[PBE] TiMo₃N₄ in P6̄m2, sulfur substitutional on nitrogen (S_{N}) (next to 3 Mo and 3 Ti), S doping level: 6.25%: density of electronic states g(E) within roughly 0.4 eV on either side of the Fermi level = 0.403 states/eV per atom
[r²SCAN] HfWN₂(112̄0) surface in P6̄m2, film thickness 8.8 Å: γ_surf = 2.65 J m-2
[PBEsol] Ga3AsSb2 in I-4m2: lattice parameter a = 4.223 angstrom, c-axis length = 17.82 angstrom, density = 5.512 g cm⁻³, ⟨dNN⟩ = 2.563 angstrom, shortest interatomic distance d_min = 2.507 angstrom
[r2SCAN+D3(BJ)] rhombohedral Bi2Te3 in R-3m, sheet, 2 layers: me* = 0.10 m0
[PBE] Mo in Im-3m, (001) surface, 9.5 Å film: ⟨dNN⟩ = 2.644 angstrom, extent of the slab's atomic coordinates along the surface normal = 7.575 angstrom, shortest interatomic distance d_min = 2.621 angstrom
[LAK] HfSSe, sheet: E_vac − E_VBM = 6.12 eV
[SCAN] KNaZn₂F₆ in Fm3̄m: ΔEf = -2.73 eV per atom
[PBE+D3(BJ)] Ga2TeSe in Cm, sheet, 4 layers (remark: doubtful): conduction band minimum below the vacuum level = 4.65 eV
[r²SCAN] Nb₂AlC MAX phase in P6₃/mmc: lattice parameter a = 3.104 angstrom, c-axis length = 13.95 angstrom [expt.: a = 3.1, c = 13.8 Å (MAX phase)]
[PBEsol] Cd₅SeTe₄ in R3m: mean atomic volume = 32.6 Å3/atom
[WC] Co₃Ge₂S₂ in R3̄m: density of electronic states g(E) within roughly 0.4 eV on either side of the Fermi level = 0.612 states/eV per atom, spin polarisation near the Fermi level = 4.21 %, maximum spin magnetic moment on a single atom = 0.113 μB
[revPBE] Ta₂NbC₃(101̄0) surface in P3̄m1, film thickness 5.4 Å (remark: doubtful: it includes the strain energy of another functional's geometry): γ_surf = 3.24 J m-2
[PBE] Mo₄Ag in Fmmm: lattice parameter a = 3.175 angstrom, cell length b = 4.425 angstrom, c-axis length = 23.01 angstrom, density = 10.10 g cm⁻³, ⟨dNN⟩ = 2.718 angstrom, shortest interatomic distance d_min = 2.716 angstrom
[PBEsol] beta-HgS(110) surface, film thickness 16.7 Å: E_vac − E_VBM = 5.54 eV [expt.: HgS (phase not stated): ionisation energy 5.9 eV (photoelectric threshold)]
[HSE06] CuPt-ordered InGaAs₂ in R3m: calculated band gap = 0.44 eV [expt.: Ga0.5In0.5As (alloy): band gap 0.8 eV (polycrystal, 100 K, direct, n = 5e16 to 2.5e18 cm-3, photoconductivity)]
[WC] Ba₂SrTi₃O₉ in Pm, nitrogen substitutional on oxygen (N_{O}) (site 1 of 9), N doping level: 11.1%: net spin magnetic moment per cell = 1 μB, maximum spin magnetic moment on a single atom = 0.285 μB
[PBE] ZrPtGe₂(010) surface in Pmn2₁, film thickness 12.5 Å: γ_surf = 1.09 J m-2
[MACE-MPA-0 (machine-learned potential)] Cs₃OBr in Pm3̄m: mean atomic volume = 40.1 Å3/atom
[PBE] HfZrGe₂O₈ in I4̄: lattice parameter a = 4.911 angstrom, c-axis length = 10.65 angstrom
[PBE+D3(BJ)] vulcanite (CuTe), sheet, N = 3 layers: cleavage energy = 0.59 J m-2
[PBE] Ge₄SSe₂Te in R3m: lattice parameter a = 4.001 angstrom, c-axis length = 41.66 angstrom
[SevenNet-0+D3(BJ) (machine-learned potential)] Mg₂CdCl₆ in P3̄1m: mean atomic volume = 23.6 Å3/atom
[PBE] Ga₂AlNP₂(010) surface in Cm, film thickness 5.5 Å: γ_surf = 0.85 J m-2
[PBE] YSc₂AlN₄(112̄0) surface in R3m, film thickness 4.8 Å: conduction band minimum below the vacuum level = 2.39 eV
[PBE+D3(BJ)] InGaSe₂ in P3m1, germanium substitutional on gallium (Ge_{Ga}) (site 4 of 4), Ge doping level: 8.33%: lattice parameter a = 3.908 angstrom, c-axis length = 32.71 angstrom, average bond length at the dopant site (4 nearest neighbors) = 2.588 angstrom, atomic volume change ΔΩ/Ω0 = 0.335 %
[revPBE] LiMnO₂ in P2/c, cobalt substitutional on manganese (Co_{Mn}), sublattice concentration 1/8: net spin magnetic moment per cell = 2 μB, maximum spin magnetic moment on a single atom = 3.343 μB
[PBE] AgCl in Immm, neutral silver self-interstitial (Agᵢ), +3% biaxial strain in the (110) plane, 32-atom supercell: maximum host-atom displacement = 0.579 angstrom
[PW91] AlInGa₆As₈ in I4̄2m (remark: doubtful: it includes the strain energy of another functional's geometry): ΔEf = -0.33 eV per atom
[PBEsol] RbAuI₃ in C2/m: calculated direct gap Eg,dir = 0.536 eV
[r2SCAN+rVV10] beta-HfNBr, sheet, N = 3 layers: E_vac − E_VBM = 6.41 eV
[MACE-MPA-0 (machine-learned potential)] Ge₄SnSiN₈ in Pm: Hill shear modulus = 57.77 GPa, isotropic Young's modulus in the Voigt–Reuss–Hill (VRH) scheme = 154.1 GPa, ω_max(Γ) of the simulation cell = 861.9 1/cm, energy of mixing ΔE_mix (reference states: Ge₂SiN₄ and Ge₂SnN₄, both in space group Pm) = 24.59 meV atom⁻¹
[optB88-vdW] ZrWC2 in P-6m2, (11-20) surface, 9.1 Å film: calculated band gap = 0.00 eV